First-principles data

[scalar-relativistic r2SCAN] an isolated pair of neutral Si and W atoms, lowest electronic state found, positive if the W end is positive: electric dipole moment μ(r = 2 Å) = 2.33 D, electric dipole moment μ(r = 2.2 Å) = 2.48 D
[scalar-relativistic r2SCAN] isolated Ca⁰–Bi⁰ atom pair, lowest-lying state found, taken as positive with the positive pole at Bi: electric dipole moment μ(r = 2.2 Å) = -6.94 D, electric dipole moment μ(r = 2.4 Å) = -5.72 D, electric dipole moment μ(r = 2.6 Å) = -6.35 D
[ωB97M-V without VV10//ωB97X-D3(BJ)] gaseous Si(NH3), name: amminesilicon: dipole moment = 5.21 D
[ωB97M-V without VV10//ωB97X-D3(BJ)] gaseous TaH, name: tantalum monohydride (remark: a ground state's spin is unsure): dipole moment = 1.45 D
[ωB97X-D3(BJ)] gaseous WH(O)(SiH3O)Cl2: dipole moment = 2.64 D
[ωB97M-V without VV10//ωB97X-D3(BJ)] gaseous SiF2(OSiH3), name: difluoro(siloxo)silicon: dipole moment = 2.00 D
[PBE0-D3(BJ)] gaseous [AlMe2(NEtMe)]2: dipole moment = 0.74 D, HOMO level = -6.99 eV, calculated energy difference between the LUMO and the HOMO = 6.65 eV, zero point energy = 966.9 kJ/mol, standard absolute molar entropy, 298 K = 635 J/(mol K), harmonic IR peak position of the most intense band = 711 1/cm
[scalar-relativistic r2SCAN] isolated I⁰–Lu⁰ atom pair, lowest-lying state found, taken as positive with the positive pole at Lu: electric dipole moment μ(r = 0.9 Å) = 3.15 D, electric dipole moment μ(r = 1 Å) = -0.60 D, electric dipole moment μ(r = 1.1 Å) = -0.28 D, electric dipole moment μ(r = 1.2 Å) = -1.09 D, electric dipole moment μ(r = 1.3 Å) = -0.70 D, electric dipole moment μ(r = 1.4 Å) = -0.50 D
[ωB97X-D3(BJ)] gaseous MoH(CH3)(CO)5: dipole moment = 0.29 D
[PBE0-D3(BJ)] gaseous [Al(SMe)3]2: dipole moment = 0.01 D, HOMO level = -6.77 eV, calculated energy difference between the LUMO and the HOMO = 5.69 eV, zero point energy = 628.5 kJ/mol, standard absolute molar entropy, 298 K = 706 J/(mol K), harmonic IR peak position of the most intense band = 455 1/cm
[scalar-relativistic r2SCAN] an isolated pair of neutral Sc and Ag atoms, lowest electronic state found, positive if the Ag end is positive: electric dipole moment μ(r = 2 Å) = -1.44 D, electric dipole moment μ(r = 2.2 Å) = -1.71 D, electric dipole moment μ(r = 2.4 Å) = -2.02 D
[PBE0-D3(BJ)] gaseous NbCl5: electric dipole moment = 0.01 D, HOMO energy = -9.15 eV, calculated ε_LUMO − ε_HOMO = 4.86 eV, zero-point vibration energy = 17.7 kJ/mol, S⦵ at 298 K = 394 J/(mol K)